Simulation summary

An N atom (bonded to 2 C, and to La of the surface) of intact adsorbed pyridine on hydroxylated hexagonal La2O3(0001) with a surface OH concentration of 10.0 × 10¹⁴ cm⁻² (at a coverage of 0.83/nm²) was studied in r2SCAN+rVV10 (remark: one of several forms of this termination; the surface is metastable, as it has a lower form), where its nitrogen–carbon bond length equals 1.34 Å, its length of the N-La bond to the substrate equals 2.94 Å and its vertical offset Δz from the highest non-H atom of the pre-adsorption surface equals 1.2 Å.
Within r2SCAN+rVV10, an N atom (bonded to C and Mo, and to 2 Ru of the surface) of intact adsorbed Mo(NtBu)2(NMe2)2 on O(2×2)/Ru(0001) surface with hcp-site O at 1/4 ML coverage (at a coverage of 0.57/nm²) is found to have a nitrogen–carbon bond length of 1.52 Å, a nitrogen–molybdenum bond length of 1.98 Å, a smallest r(N–Ru) to a substrate atom of 2.24 Å, a N-Ru bond length to surface (max) of 2.25 Å and a vertical offset Δz from the highest non-H atom of the pre-adsorption surface of 0.9 Å.